Computed values

Within DFT-PBE, NaLiMgC2O6 in R3 (remark: doubtful: the cell and its end members may not have kept one structure) is found to have a ΔH_mix relative to Na2MgC2O6 (R-3) and Li2MgC2O6 (R-3) of 3.047 meV/atom.